Computed values

hexagonal CsNaLa₂O₄ [P6̄m2] by vdW-DF-cx -> calculated E_gap 3.24 eV
rhombohedral KZn₄P₃ [R3̄m] by TASK -> calculated E_gap 0.99 eV
rhombohedral La₂Sc₂InN₅ [R3m], on the lattice of Y2Sc2InN5 by DFT-HSE06 -> calculated E_gap 1.02 eV
CuPt-type InAlP₂ by DSH -> calculated E_gap 2.12 eV [measured: Al0.5In0.5P (alloy, F-43m): smallest direct gap 2.61 eV (film, 6e+17 carriers per cm³, p-type cladding layer in laser structure, photoreflectance)]